Simulation summary

HSE gives Ptᵢ migration in cubic yttrium sesquioxide (space group Ia3̄) (path: the lowest for long-range travel, charge +2) (remark: not checked against measurements) a migration barrier of 1.53 eV.

PBEsol on r²SCAN geometries gives vacancy-mediated migration of cadmium in Ti₂AlN (space group P6₃/mmc) (substitutional on the Al site, paired with V_Al) (remark: not checked against measurements; activation energies built on it missed their lab check) a migration barrier (within the (001) plane) of 0.75 eV and a top of the highest hop in which the guest moves (above the lowest guest-vacancy pair) of 0.66 eV.

r²SCAN gives Clᵢ migration in zinc blende gallium monophosphide (path: the lowest for long-range travel, charge -1) (remark: not checked against measurements) a migration barrier of 0.63 eV.

RPBE on r²SCAN geometries gives vacancy-mediated migration of iridium in niobium(III) nitride (space group P6̄m2) (substitutional on the N site, paired with V_N) (remark: not checked against measurements; activation energies built on it missed their lab check) a migration barrier (within the (001) plane) of 3.14 eV, a upper bound on the migration barrier (in all three dimensions) of 3.74 eV and a top of the highest hop in which the guest moves (above the lowest guest-vacancy pair) of 3.14 eV.